Crystal & Space group & Case & Functional & Remark & Result \\
\hline
Mg1 S3 Ti1 & C2/c & - & PBEsol+DMFT & - & largest lasting moment of a d shell in the paramagnet 0.000 μB; largest instantaneous moment of a d shell 1.466 μB \\
Hg3 Mg1 Se1 Te3 & P3m1 & - & AK13 & doubtful: the gap is so narrow that the bands may be inverted & mean electron mass 0.06 m_e \\
S2 Sn1 & P2$_1$/c & - & r²SCAN+rVV10 & - & hole mass (harmonic mean over directions) 0.780 m_e \\
SiSe2 & Ibam & -1.5% uniaxial strain along [100] & rev-vdW-DF2 & doubtful: it relaxed to a cell whose proportions differ from the given one's by over 8% & hole mass (harmonic mean over directions) 1.202 m_e; energy relative to the unstrained cell 0.167 meV/atom; uniaxial stress, positive in tension -0.102 GPa \\